First-principles data

DFT-r2SCAN run on Ra2Cu2US5 (space group C2/m) finished: volume = 24.5 Å³ per atom
r2SCAN+rVV10 run on AgTe2 (space group No. 58) finished: volume = 28.7 Å³ per atom
DFT-r2SCAN run on Ca14LaMg (space group No. 123) finished: volume = 41.5 Å³ per atom
r2SCAN+rVV10 run on La3HfSb5 (space group No. 193) finished: volume = 28.3 Å³ per atom
DFT-r2SCAN run on SrScZn17 (space group No. 160) finished: volume = 15.7 Å³ per atom
DFT-r2SCAN run on Y2CuAl (space group No. 225) finished: volume = 22.7 Å³ per atom
DFT-r2SCAN run on Ti3Ir3Ge2Si (space group No. 189) finished: volume = 14.9 Å³ per atom
r2SCAN+rVV10 run on K2GeSe3 (space group No. 2) finished: volume = 30.7 Å³ per atom
DFT-r2SCAN run on Hf3Co6Si2 (space group No. 229) finished: volume = 13.3 Å³ per atom
DFT-r2SCAN run on YCdIn (space group No. 186) finished: volume = 25.0 Å³ per atom
DFT-r2SCAN run on Rb3Lu(BO3)2 (space group No. 164) finished: volume = 15.7 Å³ per atom
r2SCAN+rVV10 run on Ba6RhIr (space group No. 12) finished: volume = 46.8 Å³ per atom
DFT-r2SCAN run on SrZn4Sn3 (space group No. 123) finished: volume = 23.4 Å³ per atom
DFT-r2SCAN run on CuZn2MnS4 (space group I-42m) finished: volume = 19.3 Å³ per atom
DFT-r2SCAN run on TaNb5Ru2 (space group No. 139) finished: volume = 16.7 Å³ per atom
DFT-r2SCAN run on Cs4La3PuO8 (space group No. 166) finished: volume = 20.9 Å³ per atom